With LDA, we obtain for wurtzite-derived Mg2SbN3 a computed direct gap E_g,dir of 1.603 eV. Calculations on monoclinic Na6AsPS8 (Pm) with PET-MAD-S 1.6 (machine-learned potential) yield a bulk modulus B_0 of 26 GPa. Calculations on trigonal Hf2Ti2P (P-3m1) with HSEsol yield a mean density of states in a window of roughly ±0.2 eV centred on E_F of 0.496 states/eV per atom. With rev-vdW-DF2, we obtain for rhombohedral TaSe2H (R3m) a mean atomic volume of 17.0 A^3/atom. Calculations on K2TiRuF6 (Fm-3m) with GGA-PBEsol (remark: doubtful) yield a net magnetic moment μ of 0.20 μ_B/atom. Calculations on tetragonal FePdP (P4/nmm) with r2SCAN+SOC yield a computed electronic band gap of 0.00 eV. With GGA-PBEsol, we obtain for orthorhombic BaPdAs2 (Cmcm) a mean density of states in a window of roughly ±0.2 eV centred on E_F of 0.323 states/eV per atom. With LDA, we obtain for orthorhombic MgLiTe2 (Amm2) a mean atomic volume of 26.1 A^3/atom. With PET-OMat-S (machine-learned potential), we obtain for trigonal In2GaNSb2 (P3m1) a G_VRH of 16.76 GPa, a Young's modulus (Voigt–Reuss–Hill average) of 44.79 GPa, a second-order elastic constant C11 of 63.91 GPa, a second-order elastic constant C12 of 35.17 GPa, a second-order elastic constant C13 of 30.47 GPa and a second-order elastic constant C33 of 94.86 GPa. Calculations on AuSn2Sb (R-3m) (+1% biaxial strain in the (0001) plane) with r²SCAN yield a mean atomic volume of 25.9 A^3/atom. Calculations on hexagonal Ca2SrCl6 (P-62m) with r²SCAN yield an E_form of -2.72 eV atom⁻¹. With SevenNet-l3i5 (machine-learned potential), we obtain for tetragonal HfTiNbZn (P4mm) a wavenumber of the lowest-lying optical phonon at the Brillouin zone centre (negative if imaginary) of 96.14 1/cm.